Computed values

Formula & Space group & Case & Functional & Remark & Surface energy per unit area [J/m2] \\
\hline
CaZnTeS(0001) & P3m1 & - & DFT (r2SCAN) & may be polar & 0.48 \\
CaZnSe2(111) & Pmn21 & - & r2SCAN+rVV10 & - & 0.58 \\
CdZnGe2P4(121) & I-4 & - & DFT (r2SCAN) & - & 0.82 \\
Sr2AlNbO6 & Fm-3m & (311) surface & DFT (r2SCAN) & may be polar & 2.37 \\
Ba2W3O10 & C2/m & (100) surface & DFT (r2SCAN) & - & 0.63 \\
Mg6GaGe2(013) & Immm & - & r2SCAN+rVV10 & - & 0.79 \\
GdCrO3 & Pnma & (121) surface & r2SCAN+U & - & 1.65 \\
Th2Hg3Sn3(001) & Pmmm & - & DFT (r2SCAN) & - & 0.86 \\
Li3YMg4(100) & P4/mmm & - & DFT (r2SCAN) & - & 0.83 \\
AgPN2 & I-42d & (301) surface & DFT (r2SCAN) & may be polar & 1.71 \\
Ni3SeO6(10-17) & R3 & - & r2SCAN+U & may be polar & 1.26 \\
Nd2Pt3Sn5 & Cmc21 & (100) surface & DFT (r2SCAN) & - & 0.86 \\
TiW3(011) & Immm & - & DFT (r2SCAN) & - & 3.33 \\
VFe3Si2 & C2/m & (310) surface & DFT (r2SCAN) & - & 2.24 \\
Zr2RhAl3(11-20) & R-3m & - & DFT (r2SCAN) & - & 1.94 \\
Rb2CdO2(211) & Pbcn & - & DFT (r2SCAN) & - & 0.39 \\
NiSc7Br12(10-10) & R-3 & - & DFT (r2SCAN) & - & 0.18 \\
Ba2ZnO3(100) & C2/c & - & DFT (r2SCAN) & - & 0.72 \\
YCo3Ni2(201) & Cmmm & - & DFT (r2SCAN) & - & 1.97 \\
YCdPb(20-21) & P-62m & - & DFT (r2SCAN) & - & 0.60 \\
In2SbP(211) & I-42d & - & r2SCAN+rVV10 & - & 0.74 \\
pyrochlore Y2Ti2O7(331) & - & - & DFT (r2SCAN) & - & 1.30 \\
Li2BaMg10(111) & Fmmm & - & DFT (r2SCAN) & - & 0.63 \\
Nb2SiC & P63/mmc & (10-11) surface & DFT (r2SCAN) & - & 2.28 \\